{"formula": "rhombohedral K2TlAsCl6", "sg": "R3", "xc": "r2SCAN+rVV10", "E_form [eV per atom]": -1.48}
{"formula": "tetragonal HfTaGa6", "sg": "P4/mmm", "xc": "r2SCAN", "absolute value of eQV_zz/h at the tantalum nucleus [MHz]": 1241, "position of the highest-frequency peak in the tantalum NQR spectrum [MHz]": 266}
{"formula": "orthorhombic FeI3Br4", "sg": "Imm2", "xc": "r2SCAN+U+rVV10", "m*_DOS (electrons) [m_0]": 7.1, "conduction-band effective DOS at room temperature [cm^-3]": 4.7e+20, "ΔE to next CB (same spin) [eV]": 0.09, "effective mass (holes) [m_0]": 2.8, "valence-band density-of-states effective mass [m_0]": 2.6, "effective density of states for holes at room temperature [cm^-3]": 1e+20}
{"formula": "La2NiGa", "sg": "P21/m", "xc": "r2SCAN", "density of states at the Fermi level [per eV per atom]": 0.83}
{"formula": "monoclinic CrMn4Ru", "sg": "C2", "xc": "r2SCAN", "Cr 3d projected DOS at the Fermi level (states/eV per Cr atom)": 0.51, "Mn 3d projected DOS at the Fermi level (states/eV per Mn atom)": 0.45, "Ru 4d projected DOS at the Fermi level (states/eV per Ru atom)": 0.78}
{"formula": "rhombohedral CuSn2TeS3", "sg": "R-3m", "xc": "r2SCAN+rVV10", "mh* (ab plane) [m_0]": 3.0, "hole effective mass along the c axis [m_0]": 0.42}
{"formula": "monoclinic C13H11CuNO4", "sg": "Cc", "xc": "r2SCAN+rVV10", "magnetic moment at the N site [Bohr magnetons]": 0.06, "magnetic moment at the Cu site [Bohr magnetons]": 0.67}
{"formula": "monoclinic Y3Si2O6Cl5", "sg": "C2/m", "xc": "r2SCAN", "E_form [eV per atom]": -3.08}
{"formula": "MgTiPt2Sb2", "sg": "I-42d", "xc": "r2SCAN", "effective mass of electrons [m_0]": 1.10}
{"formula": "rhombohedral Y3RhO6", "sg": "R-3", "xc": "r2SCAN", "compression modulus [GPa]": 153}
{"formula": "tetragonal Ca3Mg2Al", "sg": "P4/mmm", "xc": "r2SCAN", "bandwidth of hyperbolic dispersion [eV]": 0.00, "absorptive part ε2 of the interband dielectric function averaged from 800 to 2500 nm": 20}
{"formula": "triclinic TiNb2Mo6", "sg": "P-1", "xc": "r2SCAN", "elastic stiffness constant C44 [GPa]": 95.9, "elastic stiffness constant C55 [GPa]": 105, "elastic stiffness constant C66 [GPa]": 103, "elastic stiffness constant C14 [GPa]": 1.1, "elastic stiffness constant C15 [GPa]": 0.7, "elastic stiffness constant C16 [GPa]": 0.1}
{"formula": "tetragonal Ba2PdAg", "sg": "P4/mmm", "xc": "r2SCAN", "imaginary part of the interband dielectric function at 0.5 eV": 20, "imaginary part of the interband dielectric function at 0.75 eV": 4.0, "imaginary part of the interband dielectric function at 1 eV": 1.3, "imaginary part of the interband dielectric function at 1.25 eV": 2.1, "imaginary part of the interband dielectric function at 1.5 eV": 5.6, "imaginary part of the interband dielectric function at 2 eV": 17}
{"formula": "YTiRuSi2", "sg": "I-4m2", "xc": "r2SCAN", "average Bader volume of Y [Å³]": 15.1, "average Bader volume of Ti [Å³]": 10.3, "average Bader volume of Ru [Å³]": 21.3, "average Bader volume of Si [Å³]": 19.5}
{"formula": "triclinic ordered Sr2MgW0.2Mo0.8O6", "sg": "P-1", "xc": "r2SCAN shifted to the HSE06 gap", "static refractive index n(0)": 2.14, "high-frequency dielectric constant": 4.56, "589 nm refractive index": 2.22, "birefringence in the long-wavelength limit": 0.005, "refractive-index anisotropy at 589 nm": 0.004, "Abbe value": 17}
{"formula": "La3Cu4Sn2Ge2", "sg": "Immm", "xc": "r2SCAN", "average Bader volume of La [Å³]": 22.2, "average Bader volume of Cu [Å³]": 16.5, "average Bader volume of Sn [Å³]": 26.0, "average Bader volume of Ge [Å³]": 24.1}
{"formula": "tetragonal Tl2RuCl6", "sg": "I4/mmm", "xc": "r2SCAN+rVV10", "elastic stiffness constant C11 [GPa]": 38.7, "elastic stiffness constant C12 [GPa]": 14.3, "elastic stiffness constant C13 [GPa]": 21.2, "elastic stiffness constant C33 [GPa]": 33.7, "elastic stiffness constant C44 [GPa]": 16.0, "elastic stiffness constant C66 [GPa]": 10.0}
{"formula": "CsRb(SH)2", "sg": "Pm", "xc": "r2SCAN+rVV10", "energy above the hull (EAH) [meV per atom]": 33, "cohesion energy [eV per atom]": 2.99, "ρ_calc [g/cm³]": 2.82}
{"formula": "MgCrB4", "sg": "I-4m2", "xc": "r2SCAN", "average volume per atom [Å3/atom]": 8.2}
{"formula": "tetragonal HfZrAg3", "sg": "P4/nmm", "xc": "r2SCAN", "remark": "metallic, and in good metals electrons carry most of the heat", "bulk-to-shear modulus ratio": 2.55, "longitudinal acoustic velocity [km/s]": 4.28, "speed of sound (transverse waves) [km/s]": 2.17, "average acoustic velocity [km/s]": 2.43, "θ_Debye [K]": 271, "minimum lattice contribution to the thermal conductivity [W m⁻¹ K⁻¹]": 0.67}
{"formula": "monoclinic Sr2Ag(PO4)2", "sg": "C2/m", "xc": "r2SCAN", "splitting between the top valence band and the next same-spin band [eV]": 0.84}
{"formula": "monoclinic Bi2GeO5", "sg": "C2/c", "xc": "r2SCAN", "valence-band hole effective mass at an angle of 8° to the reciprocal axis c* [m_0]": 4.3, "mh* (∥ b) [m_0]": 8.5, "hole band mass in a direction inclined at 8° to [100] [m_0]": 10}
{"formula": "monoclinic AgCuFeF6", "sg": "C2/c", "xc": "HSE06", "theoretical Eg [eV]": 3.13}
{"formula": "hexagonal CeRh6Ge4", "sg": "P-6m2", "xc": "r2SCAN", "net magnetization [Bohr magnetons per atom]": 0.00}